DFT-LDA gives Sc3CoPt2 in P4/mmm, tetragonal (biaxial ε∥ = +1.5%, (001) plane) (remark: doubtful) a DOS spin polarization near EF of -3.86 % and a highest spin moment of any atom of 0.190 Bohr magnetons. mTASK gives LaCoZn3 in Pm-3m, cubic (under 10 GPa pressure) (remark: doubtful) a DOS spin polarization near EF of -11.58 %. TPSS predicts that BaRhTeO6 in P312, trigonal has a DOS spin polarization near EF of -96.30 % and a highest spin moment of any atom of 0.565 Bohr magnetons. DFT-LDA gives La2CrRu3P4 in P-4m2, tetragonal a DOS spin polarization near EF of -8.83 % and a highest spin moment of any atom of 2.233 Bohr magnetons. r2SCAN+rVV10 gives W2ReTe4Se2 in P3m1 (remark: doubtful) a DOS spin polarization near EF of 9.20 % and a highest spin moment of any atom of 0.271 Bohr magnetons. DFT (PBEsol) predicts that MgFeF6 in R-3 has a DOS spin polarization near EF of 99.70 % and a highest spin moment of any atom of 3.287 Bohr magnetons. r2SCAN meta-GGA gives CrFe2S4 in Cm, monoclinic a DOS spin polarization near EF of 33.08 % and a highest spin moment of any atom of 3.410 Bohr magnetons. rev-vdW-DF2 predicts that CoNiCl6 in P-31m (+3% uniaxial strain along [0001], other dimensions held) has a DOS spin polarization near EF of 97.47 %, a highest spin moment of any atom of 0.760 Bohr magnetons, a ΔE vs. the undeformed cell of 4.683 meV atom⁻¹ and a σ (uniaxial, tension positive) of 2.692 GPa. r2SCAN+rVV10 gives FeV2TeS5 in Cm, monoclinic (remark: doubtful) a DOS spin polarization near EF of -24.27 %. MVS predicts that CsTiS2 in R3m, rhombohedral has a DOS spin polarization near EF of 98.63 % and a highest spin moment of any atom of 0.847 Bohr magnetons. r2SCAN meta-GGA gives TiHf2VO8 in C222, orthorhombic a DOS spin polarization near EF of 98.55 % and a highest spin moment of any atom of 0.876 Bohr magnetons. LAK gives Ca6VSO7 in F-43m, cubic a DOS spin polarization near EF of 100 % and a highest spin moment of any atom of 1.037 Bohr magnetons. AM05 predicts that TiTe5 in Cmmm, orthorhombic has a DOS spin polarization near EF of 24.55 % and a highest spin moment of any atom of 0.643 Bohr magnetons. DFT (PBEsol) predicts that CoAg7 in Fm-3m, cubic (remark: not the ground state) has a DOS spin polarization near EF of -50.83 % and a highest spin moment of any atom of 1.708 Bohr magnetons. DFT (PBEsol) predicts that Mn4AgC2As in P-6m2, hexagonal has a DOS spin polarization near EF of -44.74 %, a shear modulus (VRH average) of 77.50 GPa, a VRH-averaged elastic modulus E of 202.8 GPa, a single-crystal elastic constant C11 of 288.9 GPa, a single-crystal elastic constant C12 of 101.6 GPa and a single-crystal elastic constant C13 of 132.9 GPa. DFT (PBEsol) gives TiAlV2Pd12 in I4/mmm (remark: doubtful: the average over energy may be far from the value at the Fermi level itself, and can even change the other way) a DOS spin polarization near EF of 49.41 %. EV93 predicts that La3MnSb5 in P63/mcm (on the lattice of La3TiSb5) has a DOS spin polarization near EF of 21.70 % and a highest spin moment of any atom of 3.393 Bohr magnetons. HSE06 hybrid DFT gives HfTi2Cr2N5 in R-3m (remark: not the ground state; doubtful) a DOS spin polarization near EF of -14.14 %. GAM gives Zr3VS3Se5 in P3m1, trigonal a DOS spin polarization near EF of 20.26 % and a highest spin moment of any atom of 1.685 Bohr magnetons. DFT (PBEsol) gives MoCo3 in P4/mmm, tetragonal a DOS spin polarization near EF of -38.65 % and a highest spin moment of any atom of 1.729 Bohr magnetons. DFT-LDA gives W2VS4Te2 in P3m1, trigonal (remark: doubtful: the smearing may have much effect on the result) a DOS spin polarization near EF of -2.10 % and a highest spin moment of any atom of 0.369 Bohr magnetons. r2SCAN meta-GGA predicts that Mn3Co5Ni2 in P3m1, trigonal has a DOS spin polarization near EF of -62.77 %. rVV10 gives TiMoReS6 in P3m1, trigonal (remark: doubtful) a DOS spin polarization near EF of 26.73 %. DFT (PBEsol) gives MnTiVO4 in Cm, monoclinic (under biaxial strain of +1.6% in the (010) plane, other dimensions fixed) a DOS spin polarization near EF of -56.45 %, a highest spin moment of any atom of 4.188 Bohr magnetons and a mean in-plane normal stress in the tension-positive convention of 6.194 GPa.